DFT results

r²SCAN run on amorphous In-Ga-Zn oxide (In:Ga:Zn = 2:1:2), O atom (bonded to 2 In, 1 Ga and 1 Zn; 2.91 Å from the defect) at an O vacancy (charge 0; the missing O was bonded to 1 In, 1 Ga and 1 Zn; nearest metals Ga at 1.6 Å, In at 1.6 Å, Zn at 2.0 Å, In at 3.3 Å and Zn at 3.4 Å) (remark: such values missed their lab check; a learned potential made the glass) finished: quadrupole coupling C_Q of ¹⁷O = 2.30 MHz, field-gradient asymmetry η = 0.30
LAK on r²SCAN geometries run on amorphous In-Ga-Zn-O (In:Ga:Zn = 2:3:1), O atom (bonded to 3 Ga; to 1 In and 3 Ga without the defect; 2.92 Å from the defect) at an O vacancy (charge +2; the missing O was bonded to 2 In and 1 Ga; nearest metals In at 2.1 Å, In at 2.4 Å, Ga at 2.8 Å, Ga at 3.1 Å and Zn at 3.3 Å) (remark: such values missed their lab check; a learned potential made the glass; includes a lasting rearrangement of the glass) finished: quadrupole coupling C_Q of ¹⁷O = 4.11 MHz
LAK on r²SCAN geometries run on amorphous In-Zn oxide (In:Zn = 1:3), O atom (bonded to 4 Zn; 3.73 Å from the defect) at interstitial H (charge +1; as a hydroxyl; nearest metals Zn at 2.4 Å, Zn at 2.4 Å, Zn at 2.5 Å, Zn at 2.5 Å and In at 3.0 Å) (remark: such values missed their lab check; a learned potential made the glass; includes a lasting rearrangement of the glass; the sign means little, as η is near 1) finished: quadrupole coupling C_Q of ¹⁷O = -2.42 MHz
r²SCAN run on amorphous Ga-Zn-O with Ga:Zn = 5:1, O atom (bonded to 2 Ga and 2 Zn; 3.89 Å from the defect) at an O vacancy with one H 2.0 Å away (charge -1; as H on metal; the missing O was bonded to 3 Ga; the metals nearest to the vacant site are Ga at 1.2 Å, Ga at 1.5 Å, Ga at 2.9 Å, Ga at 3.3 Å and Ga at 3.5 Å) (remark: such values missed their lab check; a learned potential made the glass; metals trap two of the electrons; includes a lasting rearrangement of the glass) finished: quadrupole coupling C_Q of ¹⁷O = 4.54 MHz, field-gradient asymmetry η = 0.70
r²SCAN run on amorphous Ga2O3, O atom (bonded to 3 Ga at 1.86 to 1.87 Å), defect-free, quenched sample 5 (remark: such values missed their lab check; a learned potential made the glass) finished: quadrupole coupling C_Q of ¹⁷O = 5.64 MHz, field-gradient asymmetry η = 0.44
r²SCAN run on amorphous In-Ga-Zn oxide (In:Ga:Zn = 2:1:3), O atom (bonded to 2 In and 1 Zn at 1.96 to 2.15 Å), defect-free, quenched sample 7 (remark: such values missed their lab check; a learned potential made the glass) finished: quadrupole coupling C_Q of ¹⁷O = 3.61 MHz, field-gradient asymmetry η = 0.59
LAK on r²SCAN geometries run on amorphous Ga-Zn-O with Ga:Zn = 1:1, O atom (bonded to 2 Ga and 1 Zn; 3.01 Å from the defect) at interstitial H (charge -1; as a hydroxyl; nearest metals Zn at 2.6 Å, Ga at 2.6 Å, Zn at 2.7 Å, Zn at 2.8 Å and Ga at 2.9 Å) (remark: such values missed their lab check; a learned potential made the glass; metals trap two of the electrons) finished: quadrupole coupling C_Q of ¹⁷O = 4.88 MHz
r²SCAN run on amorphous In-Ga-Zn-O (In:Ga:Zn = 3:2:1), O atom (bonded to 2 In and 1 Zn; to 3 In and 1 Zn without the defect; 2.79 Å from the defect) at an O vacancy (charge +2; the missing O was bonded to 2 In and 1 Ga; nearest metals Ga at 2.3 Å, In at 2.5 Å, In at 2.6 Å, Zn at 2.9 Å and In at 3.1 Å) (remark: such values missed their lab check; a learned potential made the glass) finished: quadrupole coupling C_Q of ¹⁷O = 2.97 MHz, field-gradient asymmetry η = 0.39
r²SCAN run on amorphous In-Ga-O with In:Ga = 1:1, O atom (bonded to 2 In and 1 Ga; 2.87 Å from the defect) at an O vacancy (charge +2; the missing O was bonded to 2 In and 1 Ga; nearest metals In at 2.3 Å, In at 2.4 Å, Ga at 3.3 Å, In at 3.4 Å and In at 3.6 Å) (remark: such values missed their lab check; a learned potential made the glass) finished: quadrupole coupling C_Q of ¹⁷O = 6.49 MHz, field-gradient asymmetry η = 0.44
r²SCAN run on amorphous Ga-Zn-O with Ga:Zn = 1:2, O atom (bonded to 2 Ga and 1 Zn at 1.80 to 2.07 Å), sample 3, generated by quenching, no defect introduced (remark: such values missed their lab check; a learned potential made the glass) finished: quadrupole coupling C_Q of ¹⁷O = 4.78 MHz, field-gradient asymmetry η = 0.80
r²SCAN run on amorphous Ga-Zn-O with Ga:Zn = 2:1, O atom (bonded to 2 Ga and 2 Zn; 2.95 Å from the defect) at an O vacancy holding one H (charge -1; as H on metal; the missing O was bonded to 3 Ga; nearest metals Ga at 1.2 Å, Ga at 1.8 Å, Ga at 2.8 Å, Ga at 2.9 Å and Zn at 3.5 Å) (remark: such values missed their lab check; a learned potential made the glass; metals trap two of the electrons) finished: quadrupole coupling C_Q of ¹⁷O = 1.69 MHz, field-gradient asymmetry η = 0.73
LAK on r²SCAN geometries run on amorphous-phase In2O3, O atom (bonded to 3 In; 3.56 Å from the defect) at interstitial H (charge -1; as H on metal; nearest metals In at 1.9 Å, In at 2.7 Å, In at 2.9 Å, In at 3.1 Å and In at 3.2 Å) (remark: such values missed their lab check; a learned potential made the glass; usually not the lowest form at this charge; the sign means little, as η is near 1) finished: quadrupole coupling C_Q of ¹⁷O = -3.21 MHz